Computed values

[rev-vdW-DF2] monoclinic Ac4Mg4Ge4IBr3 (Pm, #6): mean distance from Br to its 3 nearest neighbours = 3.212 Å, mean distance from I to its 3 nearest neighbours = 3.416 Å
[r2SCAN meta-GGA] monoclinic UCsO3Br (P2_1/m, #11): mean distance from Br to its 3 nearest neighbours = 3.119 Å
[HSE06+D3] monoclinic Y6C3BrCl5 (Cm, #8): mean distance from Br to its 3 nearest neighbours = 2.888 Å, mean distance from Cl to its 3 nearest neighbours = 2.745 Å
[HSE06+D3] LiYI2Br2 (P2/m): mean distance from Br to its 3 nearest neighbours = 2.843 Å